Computed values

We ran LDA on Ag₄Au₄Ga₂Sb (No. 12) (remark: doubtful: the k-mesh, or the interpolation on it, may be too coarse) and found that its density of states within about 0.4 eV of the Fermi level is 0.289 states/eV per atom.